DFT results

## CuCdGaS3 [C222_1]
r2SCAN+rVV10 results
formation energy: -0.7 eV per atom

## GdIn3 [Pm-3m]
r2SCAN results
formation energy: -0.5 eV per atom

## LaAgO2 [R-3m]
r2SCAN results
formation energy: -2.4 eV per atom

## Rh2ZrGa [I4/mmm]
r2SCAN results
formation energy: -0.9 eV per atom

## Ba3Sb4 [Fdd2]
r2SCAN+rVV10 results
formation energy: -1.1 eV per atom

## Ti4MoTe4 [I4/m], non-spin-polarized
r2SCAN results
formation energy: -0.7 eV per atom

## Tb2PtZn [Fm-3m]
r2SCAN results
formation energy: -0.9 eV per atom

## NaHf2(AsO4)3 [R-3c]
r2SCAN+rVV10 results
formation energy: -2.3 eV per atom

## lanthanum oxytelluride (La2O2Te) [I4/mmm]
r2SCAN results
formation energy: -3.3 eV per atom

## PbMg3Cd8Zn4Te16 [I-4]
HSEsol results
formation energy: -0.6 eV per atom

## YAgAl2 [Cmcm]
r2SCAN results
formation energy: -0.4 eV per atom

## Mg2InN [P6_3/mmc]
HSE06 results
formation energy: -0.5 eV per atom

## SrIn2P2 [P6_3/mmc]
HSE06 results
formation energy: -0.7 eV per atom

## RuIn3 [P4_2/mnm]
r2SCAN results
formation energy: -0.2 eV per atom

## TlCu23Ta8Se32 [P-42m]
r2SCANh results
formation energy: -0.6 eV per atom

## Mg3CoV16O36 [I4]
r2SCAN+U results
formation energy: -2.4 eV per atom